{"formula": "Hg3S2Se", "sg": "Immm, orthorhombic", "xc": "r2SCAN", "bulk elastic modulus [GPa]": 73}
{"formula": "Al6N5P", "sg": "P31m, trigonal", "case": "+2.4% biaxial strain in (0001), no Poisson relaxation", "xc": "PBEsol", "strain energy [meV per atom]": 16.96, "average of the two in-plane principal stresses (tension taken as positive) [GPa]": 9.302}
{"formula": "HfZrCdAg", "sg": "P4mm, tetragonal", "xc": "PBEsol", "density of states within about 0.2 eV of the Fermi energy [states/eV per atom]": 0.485, "mean magnitude of the group velocity on the Fermi surface [10⁵ m/s]": 4.531, "Voigt–Reuss–Hill shear modulus [GPa]": 40.94, "VRH-averaged elastic modulus E [GPa]": 108.7, "elastic stiffness coefficient c11 [GPa]": 156.3, "elastic stiffness coefficient c12 [GPa]": 54.80}
{"formula": "LuAuTe2", "sg": "R-3m", "xc": "r2SCAN", "volume per atom [Å³ per atom]": 35.6}
{"formula": "RbSiH2", "sg": "C2, monoclinic", "xc": "BEEF-vdW", "ΔEf [eV atom⁻¹]": -0.12}
{"formula": "NaInSnF6", "sg": "P312", "xc": "PBEsol", "volume per atom [Å³ per atom]": 18.1}
{"formula": "YRuIrGa2", "sg": "I-4m2, tetragonal", "xc": "HSE06", "density of states within about 0.2 eV of the Fermi energy [states/eV per atom]": 0.185, "Voigt–Reuss–Hill shear modulus [GPa]": 33.69, "VRH-averaged elastic modulus E [GPa]": 93.31, "elastic stiffness coefficient c11 [GPa]": 242.0, "elastic stiffness coefficient c12 [GPa]": 78.96, "elastic stiffness coefficient c13 [GPa]": 95.37}
{"formula": "TaWAs2", "sg": "Imm2", "xc": "PET-OMAD-S (machine-learned potential)", "bulk elastic modulus [GPa]": 195}